First-principles data

Al4Fe5Si (P4/mmm) by HISS (remark: doubtful: the run may have ended in a false, metastable or unconverged electronic or spin state) => magnetic moment 0.32 μ_B/atom
Co4Pt4Ni (I4/mmm), (100) surface, 7.9 Å film by GAM => magnetic moment 1.18 μ_B/atom
Co4ZrHf5 (P4/mmm) by GGA-PBEsol => magnetic moment 0.14 μ_B/atom
Cr2LaSi2C (P4/mmm) by r²SCAN => magnetic moment 0.39 μ_B/atom
MoCu2Br6 (R-3), two-dimensional structure, 1L by r2SCAN+D3(BJ) => magnetic moment 0.22 μ_B/atom
Fe4Ni5, (100) film, about 11 Å thick ({110} on the underlying cubic axes), with Co for the outermost Fe by HSE06 => magnetic moment 1.75 μ_B/atom
Sn2Co2Ca(100) (I4/mmm), d_slab = 4.2 Å by r²SCAN => magnetic moment 0.66 μ_B/atom
Ni2PdCo(11-20) (P3m1), d_slab = 7.7 Å by r²SCAN => magnetic moment 0.96 μ_B/atom
Co3Al (P-6m2), (11-20) surface, 5.1 Å film by GGA-PBEsol => magnetic moment 1.08 μ_B/atom
Gd2B3C2(010) (Cmmm), d_slab = 6.8 Å by HSE06 => magnetic moment 2.06 μ_B/atom
InAuCo(11-20) (P3m1), d_slab = 8.9 Å by r²SCAN => magnetic moment 0.58 μ_B/atom
MgMoF6 (C2/m) by r2SCAN+D3(BJ)-ATM => magnetic moment 0.25 μ_B/atom
CeSbTe(001) (P4/nmm), d_slab = 9.0 Å by GGA-PBEsol => magnetic moment 0.20 μ_B/atom
CoBaGe (P4/nmm) by r²SCAN => magnetic moment 0.11 μ_B/atom
IrUSi3(100) (I4mm), d_slab = 4.1 Å by LDA => magnetic moment 0.36 μ_B/atom
PdCo, slab model of the (10-10) surface, approximately 9 Å thick, {211} in cubic notation, with platinum replacing the outermost palladium by r²SCAN => magnetic moment 1.14 μ_B/atom
SmCu2Sn2 (P4/nmm) by r²SCAN => magnetic moment 1.16 μ_B/atom
V2RuBaO8(10-10) (P-3m1), d_slab = 14.3 Å by HISS => magnetic moment 0.20 μ_B/atom
Nb2MnSi2 (P4/mbm) by HISS (remark: not the ground state) => magnetic moment 0.63 μ_B/atom
FeNbGe2 (P4/nmm), (100) surface, 5.4 Å film by r²SCAN => magnetic moment 0.64 μ_B/atom
Pt6MnMg5(001) (Immm), d_slab = 12.4 Å by HSE06 => magnetic moment 0.42 μ_B/atom
MnLiNaI2Br2 (C2) by TASK => magnetic moment 0.71 μ_B/atom
AlNiRhMn(110) (F-43m), d_slab = 4.1 Å by r²SCAN => magnetic moment 1.14 μ_B/atom
Al3CrLa3Ge2(10-10) (P-62m), d_slab = 12.4 Å by r²SCAN => magnetic moment 0.42 μ_B/atom